[HSE] a Ga vacancy near the interface of pseudomorphic Al0.25Ga0.75N on GaN(0001), 4.2 Å into the Al0.25Ga0.75N from interface 1, the Ga face, (0001), of GaN against Al0.25Ga0.75N, at a site bonded to 4 N (remark: one site in one model; the defect moves or rebonds away from this site; not converged with the cell's size; this method missed its lab check): energy of the +4/+3 transition level relative to the valence-band edge of GaN = 0.07 eV, (+4/+3) charge transition level below the CBM of GaN = 3.14 eV, energy of the +4/+3 transition level relative to the valence-band edge of Al0.25Ga0.75N = 0.25 eV, (+4/+3) charge transition level below the CBM of Al0.25Ga0.75N = 3.46 eV, energy of the +3/0 transition level relative to the valence-band edge of GaN = 0.81 eV, (+3/0) charge transition level below the CBM of GaN = 2.40 eV
[r²SCAN] Si on Ga's site with added H near the interface of Al2O3 on GaN(0001), 6.1 Å deep in GaN, interface 1, Ga-face (0001) GaN/Al2O3 (remark: one site in one model; the passivant doesn't stay bonded at the defect; the same calculation in HSE06 missed its lab check): energy of the +2/0 transition level relative to the valence-band edge of GaN = 1.83 eV
[HSE] nitrogen vacancy near the HfO2/GaN(0001) interface, 1.5 Å deep in GaN, interface 1, Ga-face (0001) GaN/HfO2 (remark: one site in one model; one charge is only metastable; the defect moves or rebonds away from this site; includes a wider rearrangement of the stack; this method missed its lab check): energy of the +1/0 transition level relative to the valence-band edge of GaN = 4.71 eV, energy of the +1/-1 transition level relative to the valence-band edge of GaN = 3.67 eV
[HSE] a Ga dangling bond (backed by three N) with added Cl near the interface of SiO2 on the polar faces of GaN, 0.6 Å into the GaN from interface 1, the Ga face, (0001), of GaN against SiO2 (remark: one site in one model; one charge is only metastable; a lower structure may be missing; the passivant also bonds to other atoms; the passivant doesn't stay bonded at the defect; the defect moves or rebonds away from this site; this method missed its lab check): energy of the +2/0 transition level relative to the valence-band edge of GaN = -0.05 eV, energy of the +1/0 transition level relative to the valence-band edge of GaN = -0.07 eV
[HISS] substitutional Ga on the Si site near the interface of Si3N4 on the polar faces of GaN, 4.0 Å into amorphous Si3N4 from interface 1 (Ga face, (0001), of GaN), site bonded to 4 N (remark: one site in one model; a metastable level in HSE06; the same calculation in HSE06 missed its lab check): energy of the 0/-1 transition level relative to the valence-band edge of GaN = 1.06 eV
[r²SCAN] V_Ga near the interface of Al2SiO5 with the (0001) face of GaN, in GaN, 6.1 Å from interface 1 (GaN (0001), Ga face, against Al2SiO5), 4 N neighbours (remark: one site in one model; the defect moves or rebonds away from this site; the same calculation in HSE06 missed its lab check): energy of the +2/0 transition level relative to the valence-band edge of GaN = 0.36 eV
[r²SCAN] V_N near the Al0.5Ga0.5N/GaN(0001) interface, with the Al0.5Ga0.5N pseudomorphic, in GaN, 6.1 Å from interface 2 (GaN (000-1), N face, against Al0.5Ga0.5N), 4 Ga neighbours (remark: one site in one model; one charge is only metastable; the same calculation in HSE06 missed its lab check): energy of the +3/+2 transition level relative to the valence-band edge of GaN = -0.07 eV, energy of the +3/+1 transition level relative to the valence-band edge of GaN = -0.09 eV, energy of the +2/+1 transition level relative to the valence-band edge of GaN = -0.11 eV, energy of the +1/0 transition level relative to the valence-band edge of GaN = 2.43 eV, energy of the 0/-1 transition level relative to the valence-band edge of GaN = 2.58 eV